When cubic RbBi2 [Fd-3m] is calculated with r²SCAN+rVV10, the volume is 36.3 Å³ per atom.